Calculated properties

CuNiSr$_2$As$_2$ (P$\bar{6}$m2) / DFT-PBEsol / lowest optical phonon at the zone centre (negative if imaginary) 77.07 cm⁻¹ / resistivity from phonons at 300 K (in the basal plane) 15.78 μΩ cm / electron-phonon coupling constant λ 0.214 / electrons' mean free path at 300 K 10.10 nm
AgCu2Sn2 (P-6m2) / DFT (r2SCAN) / lowest optical phonon at the zone centre (negative if imaginary) -56.01 cm⁻¹